compound & symmetry & system & theory & remark & result \\
\hline
wurtzite GaN & P63mc & interstitial Co, charge +1, spin 1, about C3v symmetry, nucleus: Ga with 4 N at 1.86 to 2.06 Å and 1 Co at 2.26 Å, 2.26 Å from the atom with the most spin, mean of 3 alike & hybrid DFT (HSE06) & - & e²qQ/h for ⁶⁹Ga -47.4 MHz; ηQ 0.25; Voronoi spin population of the atom -0.006 electrons; spin-up minus spin-down s occupation in the atom's PAW sphere -0.003 electrons; site-projected net spin of p character (PAW sphere) -0.003 electrons; d-orbital spin population in the atom's PAW sphere -0.001 electrons \\
monoclinic gallium oxide & - & N replacing O adjacent to H in an interstitial position (N_O–H_i), charge +1, spin 1/2, on the O site with 3 Ga at a mean 1.87 Å, about C1 symmetry, nucleus: Ga with 4 O at 1.81 to 1.88 Å, 3.4 Å from the atom with the most spin & r2SCAN on HSE06 geometries & this charge is never the stable one & e²qQ/h for ⁶⁹Ga -23.3 MHz; Voronoi spin population of the atom -0.001 electrons \\